We ran G0W0 from r2SCAN, before the exciton on Li3TaO4 (P2/c, #13) and found that its computed QP gap E_g (G₀W₀, no e–h interaction) is 7.31 eV.
When scheelite-type CaMoO4 (I4_1/a, #88) is calculated with G0W0 from r2SCAN, before the exciton, the computed QP gap E_g (G₀W₀, no e–h interaction) is 5.71 eV.
When MgCdSe2 (P-4m2) is calculated with G0W0 from r2SCAN, before the exciton, the computed QP gap E_g (G₀W₀, no e–h interaction) is 3.08 eV.
We ran G0W0 from r2SCAN, before the exciton on monoclinic InTaO4 and found that its computed QP gap E_g (G₀W₀, no e–h interaction) is 5.73 eV.
We ran G0W0 from r2SCAN, before the exciton on Sr2SnS4 (Ama2, #40) and found that its computed QP gap E_g (G₀W₀, no e–h interaction) is 4.21 eV.
We ran G0W0 from r2SCAN, before the exciton on Rb3Li2I5 (Imm2, #44) and found that its computed QP gap E_g (G₀W₀, no e–h interaction) is 5.93 eV.
We ran G0W0 from r2SCAN, before the exciton on C20H4B2F10 (P-1, #2) and found that its computed QP gap E_g (G₀W₀, no e–h interaction) is 4.12 eV.
When scheelite CaWO4 is calculated with G0W0 from r2SCAN, before the exciton, the computed QP gap E_g (G₀W₀, no e–h interaction) is 6.57 eV.
When RbSnCl3 (R3c, #161) is calculated with G0W0 from r2SCAN, before the exciton, the computed QP gap E_g (G₀W₀, no e–h interaction) is 5.19 eV.
We ran G0W0 from r2SCAN, before the exciton on AgAlGeSe4 (I-4) and found that its computed QP gap E_g (G₀W₀, no e–h interaction) is 2.62 eV.
When Na8Al6Si6O25 (R3, #146) is calculated with G0W0 from r2SCAN, before the exciton, the computed QP gap E_g (G₀W₀, no e–h interaction) is 4.68 eV.
We ran G0W0 from r2SCAN, before the exciton on chalcopyrite LiInSe2 (I-42d, #122) and found that its computed QP gap E_g (G₀W₀, no e–h interaction) is 3.10 eV.